| Formula | Space group | Theory | D$_{calc}$ [g/cm³] | E$_{compound}$ − E$_{competing}$ phases [meV per atom] |
|---|---|---|---|---|
| Li2FeF4 | P21/c | r2SCAN+U | 3.53 | 36 |